Computed values

Formula  Case  Theory  Remark  Result
bare tetragonal SrTiO3(001), TiO2-ended  ordered monolayer of the sulfonic acid C4H10O3S (R-SO3H → RSO3* + H*, R = butyl, H* on a surface anion), 2.2 molecules per nm², 2 per cell  rev-vdW-DF2  not checked against measurements  reaction energy per molecule relative to the uncoated surface and gas-phase molecules (negative = favorable) -2.96 eV; monolayer formation energy per unit area from the uncoated surface and the gas (negative if favourable) -6.5 eV/nm²
bare Re(0001) surface  ordered monolayer of the phosphonic acid C8H19O3P (R-PO(OH)2 → RPO3H* + ½ H2, R = octyl), 5.08 molecules per nm², 1 per cell  r2SCAN+rVV10 on rev-vdW-DF2 geometries  not checked against measurements  reaction energy per molecule relative to the uncoated surface and gas-phase molecules (negative = favorable) -3.19 eV; bare-substrate work function 5.17 eV
H-terminated (111) face of diamond, one H on every top C atom  ordered monolayer of the alkyne C12H5F17 (C-H* + R-C≡CH → C-CH=CHR*, R = 1H,1H,2H,2H-perfluorodecyl), 3.04 molecules per nm², 1 per cell  r2SCAN+rVV10 on rev-vdW-DF2 geometries  not checked against measurements  reaction energy per molecule relative to the uncoated surface and gas-phase molecules (negative = favorable) -2.13 eV
bare Ir(111) surface  ordered monolayer of the phosphonic acid C12H11O3P (R-PO(OH)2 → RPO3H* + ½ H2, R = biphenyl-4-yl), 4.49 molecules per nm², 2 per cell  rev-vdW-DF2  not checked against measurements; a thicker slab probably binds a little more strongly  reaction energy per molecule relative to the uncoated surface and gas-phase molecules (negative = favorable) -1.86 eV; monolayer formation energy per unit area from the uncoated surface and the gas (negative if favourable) -8.3 eV/nm²
clean rutile GeO₂ (110) surface  ordered monolayer of the carboxylic acid C19H38O2 (R-COOH → RCOO* + H*, R = octadecyl, H* on a surface anion), 3.74 molecules per nm², 2 per cell  rev-vdW-DF2  not checked against measurements; sensitive to the slab's thickness  reaction energy per molecule relative to the uncoated surface and gas-phase molecules (negative = favorable) -3.40 eV; monolayer formation energy per unit area from the uncoated surface and the gas (negative if favourable) -12.7 eV/nm²
bare W(110) surface  ordered monolayer of the carboxylic acid C8H8O2 (R-COOH → RCOO* + ½ H2, R = benzyl), 4.72 molecules per nm², 2 per cell  optB88-vdW on rev-vdW-DF2 geometries  not checked against measurements; a carboxylate has bent over, and binds through its carbon too  reaction energy per molecule relative to the uncoated surface and gas-phase molecules (negative = favorable) -2.82 eV
pristine (110) face of NiAl  ordered monolayer of the phosphonic acid C11H25O3P (R-PO(OH)2 → RPO3H* + ½ H2, R = undecyl), 3.46 molecules per nm², 2 per cell  rev-vdW-DF2  not checked against measurements  reaction energy per molecule relative to the uncoated surface and gas-phase molecules (negative = favorable) -3.08 eV; monolayer formation energy per unit area from the uncoated surface and the gas (negative if favourable) -10.7 eV/nm²; bare-substrate work function 4.92 eV
bare α-Al2O3(1-102)  ordered monolayer of the carboxylic acid C9H18O2 (R-COOH → RCOO* + H*, R = octyl, H* on a surface anion), 2.74 molecules per nm², 2 per cell  r2SCAN+rVV10 on rev-vdW-DF2 geometries  not checked against measurements  reaction energy per molecule relative to the uncoated surface and gas-phase molecules (negative = favorable) -3.69 eV
bare Au(111) surface  ordered monolayer of the sulfonic acid C12H26O3S (R-SO3H → RSO3* + ½ H2, R = dodecyl), 3.92 molecules per nm², 2 per cell  rev-vdW-DF2  not checked against measurements; without the herringbone reconstruction  reaction energy per molecule relative to the uncoated surface and gas-phase molecules (negative = favorable) -0.98 eV; monolayer formation energy per unit area from the uncoated surface and the gas (negative if favourable) -3.9 eV/nm²; bare-substrate work function 5.49 eV
bare β-Ga2O3(010)  ordered monolayer of the phosphonic acid C6H7O3P (R-PO(OH)2 → RPO3H* + H*, R = phenyl, H* on a surface anion), 4.37 molecules per nm², 3 per cell  r2SCAN+rVV10 on rev-vdW-DF2 geometries  not checked against measurements; the uncoated surface has a lower, rebuilt form; protons moved, so the layer isn't quite the equation's product  reaction energy per molecule relative to the uncoated surface and gas-phase molecules (negative = favorable) -3.82 eV
pristine (100) face of ZrN  ordered monolayer of the amine C18H39N (R-NH2 → RNH2*, R = octadecyl), 4.77 molecules per nm², 1 per cell  r2SCAN+rVV10 on rev-vdW-DF2 geometries  not checked against measurements  reaction energy per molecule relative to the uncoated surface and gas-phase molecules (negative = favorable) -2.37 eV; bare-substrate work function 2.29 eV
bare monoclinic HfO2(001)  ordered monolayer of the phosphonic acid C7H9O3P (R-PO(OH)2 → RPO3H* + H*, R = benzyl, H* on a surface anion), 2.53 molecules per nm², 2 per cell  r2SCAN+rVV10 on rev-vdW-DF2 geometries  not checked against measurements; the surface may rebuild to a lower form; protons moved, so the layer isn't quite the equation's product; includes a rearrangement of the surface  reaction energy per molecule relative to the uncoated surface and gas-phase molecules (negative = favorable) -4.72 eV
bare Al(111) surface  ordered monolayer of the thiol C7H8S (R-SH → RS* + ½ H2, R = benzyl), 3.63 molecules per nm², 1 per cell  BEEF-vdW on rev-vdW-DF2 geometries  not checked against measurements; a thicker slab binds a little more weakly  reaction energy per molecule relative to the uncoated surface and gas-phase molecules (negative = favorable) -1.33 eV
pristine (101̄0) face of GaN  ordered monolayer of the phosphonic acid C8H19O3P (R-PO(OH)2 → RPO3H* + H*, R = octyl, H* on a surface anion), 4.06 molecules per nm², 2 per cell  r2SCAN+rVV10 on rev-vdW-DF2 geometries  not checked against measurements; protons moved, so the layer isn't quite the equation's product  reaction energy per molecule relative to the uncoated surface and gas-phase molecules (negative = favorable) -5.20 eV
pristine (101̄0) face of AlN  ordered monolayer of the amine C10H6F17N (R-NH2 → RNH2*, R = 1H,1H,2H,2H-perfluorodecyl), 3.24 molecules per nm², 1 per cell  BEEF-vdW on rev-vdW-DF2 geometries  not checked against measurements; protons moved, so the layer isn't quite the equation's product  reaction energy per molecule relative to the uncoated surface and gas-phase molecules (negative = favorable) -3.19 eV
bare Ni(111) surface  ordered monolayer of the thiol C12H10S (R-SH → RS* + ½ H2, R = biphenyl-4-yl), 3.21 molecules per nm², 1 per cell  r2SCAN+rVV10 on rev-vdW-DF2 geometries  not checked against measurements  reaction energy per molecule relative to the uncoated surface and gas-phase molecules (negative = favorable) -2.53 eV; bare-substrate work function 5.01 eV
bare WC(0001), ending in W  ordered monolayer of the carboxylic acid C19H38O2 (R-COOH → RCOO* + ½ H2, R = octadecyl), 3.9 molecules per nm², 2 per cell  rev-vdW-DF2  not checked against measurements; a carboxylate has bent over, and binds through its carbon too  reaction energy per molecule relative to the uncoated surface and gas-phase molecules (negative = favorable) -3.43 eV; monolayer formation energy per unit area from the uncoated surface and the gas (negative if favourable) -13.4 eV/nm²
pristine (100) face of TiN  ordered monolayer of the alcohol C12H26O (R-OH → RO* + ½ H2, R = dodecyl), 4.48 molecules per nm², 2 per cell  r2SCAN+rVV10 on rev-vdW-DF2 geometries  not checked against measurements  reaction energy per molecule relative to the uncoated surface and gas-phase molecules (negative = favorable) -2.42 eV; bare-substrate work function 2.78 eV
clean monoclinic WO₃(001)  ordered monolayer of the phosphonic acid C11H26NO3P (R-PO(OH)2 → RPO3H* + H*, R = 11-aminoundecyl, H* on a surface anion), 1.84 molecules per nm², 1 per cell  BEEF-vdW on rev-vdW-DF2 geometries  not checked against measurements; protons moved, so the layer isn't quite the equation's product  reaction energy per molecule relative to the uncoated surface and gas-phase molecules (negative = favorable) -2.24 eV
clean rutile TiO₂ (110) surface  ordered monolayer of the thiol C11H25NS (R-SH → RS* + H*, R = 11-aminoundecyl, H* on a surface anion), 3.49 molecules per nm², 2 per cell  r2SCAN+rVV10 on rev-vdW-DF2 geometries  not checked against measurements; sensitive to the slab's thickness; protons moved, so the layer isn't quite the equation's product  reaction energy per molecule relative to the uncoated surface and gas-phase molecules (negative = favorable) -1.91 eV
bare CoSi2(111), ending in a Si-Co-Si trilayer  ordered monolayer of the carboxylic acid C13H26O2 (R-COOH → RCOO* + ½ H2, R = dodecyl), 3.28 molecules per nm², 2 per cell  rev-vdW-DF2  not checked against measurements  reaction energy per molecule relative to the uncoated surface and gas-phase molecules (negative = favorable) -1.88 eV; monolayer formation energy per unit area from the uncoated surface and the gas (negative if favourable) -6.2 eV/nm²; bare-substrate work function 5.32 eV
bare Rh(111)  ordered monolayer of the phosphonic acid C7H9O3P (R-PO(OH)2 → RPO3H* + ½ H2, R = benzyl), 3.22 molecules per nm², 1 per cell  BEEF-vdW on rev-vdW-DF2 geometries  not checked against measurements  reaction energy per molecule relative to the uncoated surface and gas-phase molecules (negative = favorable) -1.34 eV; bare-substrate work function 5.37 eV
pristine (110) face of RuO₂  ordered monolayer of the alcohol C12H26O (R-OH → RO* + H*, R = dodecyl, H* on a surface anion), 3.4 molecules per nm², 2 per cell  BEEF-vdW on rev-vdW-DF2 geometries  not checked against measurements; r2SCAN+rVV10's magnetism here may be an artefact; without spin, though the layer may be magnetic  reaction energy per molecule relative to the uncoated surface and gas-phase molecules (negative = favorable) -1.97 eV
clean rutile SnO₂ (110) surface  ordered monolayer of the phosphonic acid C6H2F5O3P (R-PO(OH)2 → RPO3H* + H*, R = pentafluorophenyl, H* on a surface anion), 2.33 molecules per nm², 1 per cell  BEEF-vdW on rev-vdW-DF2 geometries  not checked against measurements; sensitive to the slab's thickness; protons moved, so the layer isn't quite the equation's product  reaction energy per molecule relative to the uncoated surface and gas-phase molecules (negative = favorable) -3.42 eV